Q: What does TM give for Ge incorporated on the Bi sublattice (Ge_Bi) in Rb2LaBiSe4 [#10] (sublattice concentration 1/4)?
A: The net spin moment of the cell is 0.997 μB and the largest spin moment on one atom is 0.157 μB.

Q: What does HLE17 give for CaNi4Au8 [C2/m]?
A: The density of states within about 0.4 eV of the Fermi level is 0.604 states/eV per atom.

Q: What does hybrid DFT (HSE06) give for HfOsAs [#157]?
A: The density of states within about 0.4 eV of the Fermi level is 0.368 states/eV per atom.

Q: What does DFT (r2SCAN) give for Ta8CuN9 [#160] (near pair)?
A: The lattice constant a is 8.983 Å, the lattice constant c is 17.39 Å and the shortest distance between the two Cu atoms is 3.131 Å.